- Sn2GeSe3 (#156): r2SCAN+rVV10 ρ 5.91 g/cc, formation energy ΔEcp relative to the most competing phases 58 meV atom⁻¹, cohesive energy 3.52 eV/atom
- 2H-SnS2: r2SCAN+rVV10 ρ 4.39 g/cc, formation energy ΔEcp relative to the most competing phases -86 meV atom⁻¹, cohesive energy 3.73 eV/atom; vs observed: density 4.5 g/cm³ (288 to 298 K), cohesive energy 3.49 eV per atom (heats of formation)
- ScNi5H4 (C2/m): r2SCAN ρ 7.16 g/cc, cohesive energy 3.85 eV/atom, D(EF) 0.333 per eV per atom
- β-In2Se3: r2SCAN ρ 5.84 g/cc, formation energy ΔEcp relative to the most competing phases 34 meV atom⁻¹, cohesive energy 3.13 eV/atom; vs observed: In2Se3 (phase not stated): density 5.67 g/cm³ (300 K), cohesive energy 3.05 eV per atom (heats of formation)